1. ZrCl4 (P2/c): rev-vdW-DF2 (remark: has imaginary modes) shortest Cl-Cl distance 3.335 Å, shortest Cl-Zr distance 2.330 Å